Computed values

α-cristobalite SiO2(101) with a single-silanol density of 4.9 nm⁻², band of the bend of OH bonded to Si (mixed with the motion of the slab's own bonds; Si-O stretch of OH bonded to Si; the lower in wavenumber of 2 such; 2 modes per cell) at the reacting site before the step O-HfCl3* + HCOOH → O-HfCl2(O2CH)* + HCl (earlier: HfCl4 binds at O-H and loses Cl as HCl), supercell cross-section 1.6 nm²; r2SCAN+rVV10 (remark: not checked against measurements; less sure, as it couples to atoms that were held); per-cell infrared absorption intensity for light polarized normal to the surface 110 km/mol